Computed values

GaBNP in P-6m2, -1.2% biaxial strain in the (0001) plane by PBE+D4 -> E(ε) − E(0) 7.867 meV atom⁻¹, avg. in-plane stress (+ = tension) -7.513 GPa
rhombohedral InAl3O6 in R3, No. 146, ε_biax = +1% in the (0001) plane by PBEsol+D3(BJ) -> E(ε) − E(0) 2.855 meV atom⁻¹, avg. in-plane stress (+ = tension) 4.778 GPa
β-Sn3N4 in P63/m, No. 176, +1% strain applied along the [0001] axis by PBEsol -> E(ε) − E(0) 1.053 meV atom⁻¹, applied uniaxial stress (σ > 0 for tension) 2.127 GPa
α-quartz SiO2, ε_biax = +1% in the (0001) plane by PBEsol -> E(ε) − E(0) 0.240 meV atom⁻¹, avg. in-plane stress (+ = tension) 0.721 GPa
rhombohedral Sb in R-3m, No. 166, -2.4% strain applied along the [0001] axis by PBE -> E(ε) − E(0) 2.285 meV atom⁻¹, applied uniaxial stress (σ > 0 for tension) -0.836 GPa
trigonal WZrS3Se in P3m1, No. 156, +2.4% (0001) biaxial strain, out-of-plane dimension fixed by r²SCAN+D3(BJ) -> E(ε) − E(0) 16.76 meV atom⁻¹, avg. in-plane stress (+ = tension) 5.231 GPa
orthorhombic SnSiO4 in Cmmm, No. 65, -1% strain applied along the [100] axis by MACE-MPA-0 (machine-learned potential) -> E(ε) − E(0) 1.247 meV atom⁻¹, applied uniaxial stress (σ > 0 for tension) -3.909 GPa
cubic ZrPtSi in F-43m, No. 216, ε_biax = -1.5% in the (001) plane by PBE -> E(ε) − E(0) 5.843 meV atom⁻¹, avg. in-plane stress (+ = tension) -3.168 GPa
Co4GeSi3 in R3, +1% uniaxial strain along [0001] by GFN1-xTB (tight binding) -> E(ε) − E(0) 0.529 meV atom⁻¹, applied uniaxial stress (σ > 0 for tension) 1.529 GPa
monoclinic NiAu in C2/m, No. 12, -3% (100) biaxial strain, out-of-plane dimension fixed by PBEsol (remark: doubtful) -> E(ε) − E(0) 38.90 meV atom⁻¹
WS2, 2D sheet, under an in-plane biaxial strain of +1.5% by PBE -> E(ε) − E(0) 7.257 meV atom⁻¹, mean in-plane stress (σxx + σyy)/2 (negative in compression) 2.569 N/m
orthorhombic Ti3Nb2N5 in Immm, No. 71, +2% (001) biaxial strain, out-of-plane dimension fixed by r2SCAN (remark: doubtful) -> E(ε) − E(0) 16.32 meV atom⁻¹
monoclinic GeSi5N8 in Pm, No. 6, ε_biax = +2% in the (001) plane by MACE-MPA-0+D3(BJ) (machine-learned potential) -> E(ε) − E(0) 11.34 meV atom⁻¹, avg. in-plane stress (+ = tension) 8.242 GPa
orthorhombic TaNbAsP in Imm2, No. 44, +2% (001) biaxial strain, out-of-plane dimension fixed by PET-MAD-S 1.6 (machine-learned potential) -> E(ε) − E(0) 16.42 meV atom⁻¹, avg. in-plane stress (+ = tension) 7.630 GPa
rhombohedral In2Ga2AlSb5 in R3m, No. 160, ε_biax = +0.75% in the (0001) plane by PBE -> E(ε) − E(0) 1.002 meV atom⁻¹, avg. in-plane stress (+ = tension) 0.653 GPa
orthorhombic Cu2CoPtAl4 in Cmmm, No. 65, +2% (100) biaxial strain, out-of-plane dimension fixed by MACE-MPA-0 (machine-learned potential) (remark: doubtful: it relaxed to a cell whose proportions differ from the given one's by over 8%) -> E(ε) − E(0) 9.724 meV atom⁻¹, avg. in-plane stress (+ = tension) 5.565 GPa
orthorhombic GaAlN2 in Pmn21, No. 31, +2.4% strain applied along the [100] axis by PET-OMat-S (machine-learned potential) -> E(ε) − E(0) 5.761 meV atom⁻¹, applied uniaxial stress (σ > 0 for tension) 6.796 GPa
hexagonal Ga3PAs2 in P63mc, No. 186, ε_biax = -0.8% in the (10-10) plane by GFN1-xTB (tight binding) -> E(ε) − E(0) 1.148 meV atom⁻¹, avg. in-plane stress (+ = tension) -1.002 GPa
rock-salt NbC in Fm-3m, No. 225, +1.6% (001) biaxial strain, out-of-plane dimension fixed by SevenNet-0 (machine-learned potential) -> E(ε) − E(0) 12.42 meV atom⁻¹, avg. in-plane stress (+ = tension) 10.51 GPa
monoclinic Li3V3S5Se in Cm, No. 8, ε_biax = -1.5% in the (001) plane by PET-OMAD-S (machine-learned potential) -> E(ε) − E(0) 3.247 meV atom⁻¹, avg. in-plane stress (+ = tension) -2.446 GPa
paramelaconite (Cu4O3), ε_biax = +1.2% in the (001) plane by MACE-MPA-0 (machine-learned potential) -> E(ε) − E(0) 1.217 meV atom⁻¹, avg. in-plane stress (+ = tension) 1.313 GPa
monoclinic MgZn3O4 in Cm, No. 8, ε_biax = +3% in the (001) plane by CHGNet 0.3.0+D3(BJ) (machine-learned potential) -> E(ε) − E(0) 8.917 meV atom⁻¹, avg. in-plane stress (+ = tension) 3.992 GPa
tetragonal GdCuSb2 in P4/nmm, No. 129, ε_biax = -0.5% in the (100) plane by CHGNet 0.3.0 (machine-learned potential) -> E(ε) − E(0) 0.214 meV atom⁻¹, avg. in-plane stress (+ = tension) -0.310 GPa
tetragonal Mo6PtAl in P-4m2, No. 115, +1.5% strain applied along the [100] axis by SevenNet-0 (machine-learned potential) -> E(ε) − E(0) 3.879 meV atom⁻¹, applied uniaxial stress (σ > 0 for tension) 5.194 GPa
hexagonal Mg2Cu in P6222, No. 180, +1% strain applied along the [1-100] axis by PET-MAD-S 1.6 (machine-learned potential) -> E(ε) − E(0) -0.859 meV atom⁻¹, applied uniaxial stress (σ > 0 for tension) 0.781 GPa
W3MoTeSe7 in Pm, -3% biaxial strain in the (001) plane by MACE-MPA-0+D3(BJ) (machine-learned potential) -> E(ε) − E(0) 27.41 meV atom⁻¹, avg. in-plane stress (+ = tension) -7.035 GPa
monoclinic CdZn3S3Se in Pm, No. 6, +1.5% (001) biaxial strain, out-of-plane dimension fixed by PET-MAD-S 1.6 (machine-learned potential) -> E(ε) − E(0) 4.572 meV atom⁻¹, avg. in-plane stress (+ = tension) 2.177 GPa
B1 AgCl, -0.8% strain applied along the [001] axis by GFN1-xTB (tight binding) -> E(ε) − E(0) 0.348 meV atom⁻¹, applied uniaxial stress (σ > 0 for tension) -0.664 GPa
tetragonal ZrO2, -2.25% [110] uniaxial strain, lateral dimensions fixed by rigid-ion Morse (force field) (remark: doubtful) -> E(ε) − E(0) 12.18 meV atom⁻¹, applied uniaxial stress (σ > 0 for tension) -16.06 GPa
tetragonal H in I4/mmm, No. 139, -2.4% strain applied along the [001] axis by rev-vdW-DF2 -> E(ε) − E(0) 0.179 meV atom⁻¹, applied uniaxial stress (σ > 0 for tension) -0.028 GPa
monoclinic Cu2GaAlO4 in C2/m, No. 12, ε_biax = -1% in the (001) plane by PET-OMat-S (machine-learned potential) -> E(ε) − E(0) 2.615 meV atom⁻¹, avg. in-plane stress (+ = tension) -3.882 GPa
orthorhombic SnGe4Si in Imm2, No. 44, ε_biax = +1% in the (001) plane by SevenNet-l3i5 (machine-learned potential) -> E(ε) − E(0) 1.409 meV atom⁻¹, avg. in-plane stress (+ = tension) 0.901 GPa